{"compound": "Ba4GaGe7", "space_group": "P-6m2", "method": "MACE-MPA-0 (machine-learned potential)", "isotropic shear modulus μ (Hill approximation) [GPa]": 13.86, "E_Hill [GPa]": 37.27, "highest zone-center phonon frequency of the computed cell [1/cm]": 158.5, "νH": 0.345}